DFT (PBE) gives rhombohedral ScBi2AlO6 in R3 a formation energy from the elements of -2.06 eV atom⁻¹.

DFT (PBEsol) gives monoclinic Al6As2PSb3 in Cm a formation energy from the elements of -0.24 eV atom⁻¹.

DFT (r2SCAN) gives rhombohedral RbLuOS in R3m (remark: doubtful: it includes the strain energy of another functional's geometry) a formation energy from the elements of -2.43 eV atom⁻¹.

DFT (PBEsol) gives cubic CsRbAgSbCl6 in F-43m a formation energy from the elements of -1.32 eV atom⁻¹.

PET-MAD-S 1.6 (machine-learned potential) gives monoclinic TaW3S8 in Cm (remark: doubtful: it includes the strain energy of another functional's geometry) a formation energy from the elements of -1.01 eV atom⁻¹.

DFT (PBE) gives monoclinic KMnS2 in C2/c a formation energy from the elements of -0.90 eV atom⁻¹.

revTPSS gives orthorhombic SnSi2HfO8 in Pmmm (remark: doubtful: it includes the strain energy of another functional's geometry) a formation energy from the elements of -2.55 eV atom⁻¹.

WC gives trigonal Ba2SrSi6N2O12 in P3 (remark: doubtful: it includes the strain energy of another functional's geometry) a formation energy from the elements of -2.78 eV atom⁻¹.

MACE-MPA-0+D3(BJ) (machine-learned potential) predicts that trigonal ordered Si0.75Ge0.25O2 in P3m1 has a formation energy from the elements of -2.63 eV atom⁻¹.

PBE+D3 gives rhombohedral CdSnPSb in R3m (remark: doubtful: it includes the strain energy of another functional's geometry) a formation energy from the elements of -0.07 eV atom⁻¹.

PBE+D3 gives orthorhombic Zn2Cd2S3Se in Amm2 a formation energy from the elements of -0.77 eV atom⁻¹.

revPBE+D3(BJ) gives rhombohedral ordered InP0.8As0.2 in R3m (remark: doubtful: it includes the strain energy of another functional's geometry) a formation energy from the elements of -0.11 eV atom⁻¹.